First-principles data

[r²SCAN+rVV10] SiMe3F adsorbed on fluorinated monoclinic HfO2(-111), with 18.3 F per nm², coverage 0.76 per nm², intact (remark: the surface is metastable, as it has a lower form; a bond of the surface opens): shortest bond from adsorbate F to surface Hf = 2.22 Å, largest change in Si-F bond length on adsorption = 0.088 Å, largest change in Si-C bond length on adsorption = -0.015 Å